Simulation summary

Within PET-OMat-S (machine-learned potential), La3FeAl2O9 (No. 123) (under biaxial strain of -2.4% in the (001) plane) is found to have a V/N of 10.9 Å^3/atom. Within SevenNet-0 (machine-learned potential), KScO2 (No. 166) is found to have a V/N of 14.0 Å^3/atom.